detailed balance with unit sticking on RPBE//rev-vdW-DF2 run on AlCl2I on Al-terminated NiAl(100) (remark: the same calculation in rev-vdW-DF2 missed its lab check on binding energies; some starts fell apart, so it may be short-lived) finished: log10(k_d/s⁻¹) for desorption at 200 °C = -3.2, log10(k_d/s⁻¹) for desorption at 300 °C = 0.3, log10(k_d/s⁻¹) for desorption at 400 °C = 2.7
detailed balance with unit sticking on optB88-vdW//rev-vdW-DF2 run on CH3Cl adsorbed on the Al/Ru-terminated RuAl(110) surface (remark: the same calculation in rev-vdW-DF2 missed its lab check on binding energies) finished: log10(k_d/s⁻¹) for desorption at 200 °C = 8.3, log10(k_d/s⁻¹) for desorption at 300 °C = 9.4, log10(k_d/s⁻¹) for desorption at 400 °C = 10.1
detailed balance with unit sticking on rev-vdW-DF2 run on BCl3 adsorbed on Rh(100) (remark: this method missed its lab check on binding energies) finished: log10(k_d/s⁻¹) for desorption at 200 °C = -0.3, log10(k_d/s⁻¹) for desorption at 300 °C = 2.6, log10(k_d/s⁻¹) for desorption at 400 °C = 4.5
detailed balance with unit sticking on rev-vdW-DF2 run on CH3CH2CCH adsorbed on the Co/Si-terminated CoSi2(110) surface (remark: this method missed its lab check on binding energies) finished: log10(k_d/s⁻¹) for desorption at 200 °C = -8.7, log10(k_d/s⁻¹) for desorption at 300 °C = -4.0, log10(k_d/s⁻¹) for desorption at 400 °C = -0.7
detailed balance with unit sticking on rev-vdW-DF2 run on SiBrI3 adsorbed on Mo/Si-terminated tetragonal MoSi2(110) (remark: this method missed its lab check on binding energies) finished: log10(k_d/s⁻¹) for desorption at 200 °C = -15.7, log10(k_d/s⁻¹) for desorption at 300 °C = -9.9, log10(k_d/s⁻¹) for desorption at 400 °C = -6.0
detailed balance with unit sticking on optB88-vdW//rev-vdW-DF2 run on Al(C2H5)3 adsorbed on Al/Cu-terminated η2-CuAl(001) (axes b < c < a) (remark: the same calculation in rev-vdW-DF2 missed its lab check on binding energies; some starts fell apart, so it may be short-lived) finished: log10(k_d/s⁻¹) for desorption at 200 °C = 2.7, log10(k_d/s⁻¹) for desorption at 300 °C = 5.4, log10(k_d/s⁻¹) for desorption at 400 °C = 7.3
detailed balance with unit sticking on r2SCAN+rVV10//rev-vdW-DF2 run on Ru(CO)5_ads on ruthenium (0001) (remark: the same calculation in rev-vdW-DF2 missed its lab check on binding energies; a ligand is bound by another atom than usual; some starts fell apart, so it may be short-lived) finished: log10(k_d/s⁻¹) for desorption at 200 °C = -37.0, log10(k_d/s⁻¹) for desorption at 300 °C = -27.1, log10(k_d/s⁻¹) for desorption at 400 °C = -20.2
detailed balance with unit sticking on rev-vdW-DF2 run on SiCl3OCH3 on Si-terminated ZrSi2(021) (cell axes c < a < b) (remark: this method missed its lab check on binding energies; an adsorbed state has a lower form, perhaps behind a barrier) finished: log10(k_d/s⁻¹) for desorption at 200 °C = 12.7, log10(k_d/s⁻¹) for desorption at 300 °C = 13.3, log10(k_d/s⁻¹) for desorption at 400 °C = 13.8
detailed balance with unit sticking on optB88-vdW//rev-vdW-DF2 run on Mo(C6H6)2 adsorbed on the Mo/N-terminated (001) surface of β-Mo2N (remark: the same calculation in rev-vdW-DF2 missed its lab check on binding energies; an adsorbed state has a lower form, perhaps behind a barrier) finished: log10(k_d/s⁻¹) for desorption at 200 °C = -0.3
detailed balance with unit sticking on RPBE//rev-vdW-DF2 run on CO/D0_23-ZrAl3(110) (Al-terminated) (remark: the same calculation in rev-vdW-DF2 missed its lab check on binding energies) finished: log10(k_d/s⁻¹) for desorption at 200 °C = 9.3, log10(k_d/s⁻¹) for desorption at 300 °C = 10.3, log10(k_d/s⁻¹) for desorption at 400 °C = 11.1
detailed balance with unit sticking on RPBE//rev-vdW-DF2 run on Cu(hfac)2 adsorbed on Al/Cu-terminated θ-CuAl2(101), hfac: hexafluoroacetylacetonate (remark: the same calculation in rev-vdW-DF2 missed its lab check on binding energies; a bond is so stretched that an adsorbate may be little more than its pieces; some starts fell apart, so it may be short-lived) finished: log10(k_d/s⁻¹) for desorption at 200 °C = 1.4, log10(k_d/s⁻¹) for desorption at 300 °C = 4.3, log10(k_d/s⁻¹) for desorption at 400 °C = 6.3
detailed balance with unit sticking on optB88-vdW//rev-vdW-DF2 run on CH4 adsorbed on Si/Ti-terminated Ti5Si3(0001) (remark: the same calculation in rev-vdW-DF2 missed its lab check on binding energies; the program warned about an electronic state) finished: log10(k_d/s⁻¹) for desorption at 200 °C = 11.7, log10(k_d/s⁻¹) for desorption at 300 °C = 12.0, log10(k_d/s⁻¹) for desorption at 400 °C = 12.2
detailed balance with unit sticking on rev-vdW-DF2 run on O2(ads) on the mixed Si–Ti termination of C54-TiSi2(131) (unit cell edges a < b < c) (remark: this method missed its lab check on binding energies; some starts fell apart, so it may be short-lived) finished: log10(k_d/s⁻¹) for desorption at 200 °C = -16.8, log10(k_d/s⁻¹) for desorption at 300 °C = -11.0, log10(k_d/s⁻¹) for desorption at 400 °C = -7.0
detailed balance with unit sticking on rev-vdW-DF2 run on HfI3 adsorbed on the Hf/N-terminated HfN(100) surface (remark: this method missed its lab check on binding energies) finished: log10(k_d/s⁻¹) for desorption at 200 °C = -29.8, log10(k_d/s⁻¹) for desorption at 300 °C = -21.5, log10(k_d/s⁻¹) for desorption at 400 °C = -15.6
detailed balance with unit sticking on optB88-vdW//rev-vdW-DF2 run on CH3C(CH2)OH adsorbed on Pt(111) (remark: the same calculation in rev-vdW-DF2 missed its lab check on binding energies) finished: log10(k_d/s⁻¹) for desorption at 200 °C = 2.3, log10(k_d/s⁻¹) for desorption at 300 °C = 5.0, log10(k_d/s⁻¹) for desorption at 400 °C = 6.9
detailed balance with unit sticking on optB88-vdW//rev-vdW-DF2 run on Ir(acac)3 on Ir(100), acac: acetylacetonate (remark: the same calculation in rev-vdW-DF2 missed its lab check on binding energies) finished: log10(k_d/s⁻¹) for desorption at 200 °C = -11.0, log10(k_d/s⁻¹) for desorption at 300 °C = -5.2, log10(k_d/s⁻¹) for desorption at 400 °C = -1.1
detailed balance with unit sticking on r2SCAN+rVV10//rev-vdW-DF2 run on aluminum acetylacetonate species Al(acac)(CH3)2 on Mo(111), acac: acetylacetonate (remark: the same calculation in rev-vdW-DF2 missed its lab check on binding energies) finished: log10(k_d/s⁻¹) for desorption at 200 °C = -22.6, log10(k_d/s⁻¹) for desorption at 300 °C = -15.1, log10(k_d/s⁻¹) for desorption at 400 °C = -9.9
detailed balance with unit sticking on optB88-vdW//rev-vdW-DF2 run on Al(CH3)F2 on Al-terminated Ni2Al3(10-11) (remark: the same calculation in rev-vdW-DF2 missed its lab check on binding energies) finished: log10(k_d/s⁻¹) for desorption at 200 °C = -7.7, log10(k_d/s⁻¹) for desorption at 300 °C = -3.4, log10(k_d/s⁻¹) for desorption at 400 °C = -0.4